Computed values

crystal; symmetry; method; remark; enthalpy of formation [eV per atom]
In₃Sn; Cmmm; revPBE+D3; doubtful: it includes the strain energy of another functional's geometry; 0.01
Ba₂ZrTiO₆; P4/mmm; PBE; -; -3.18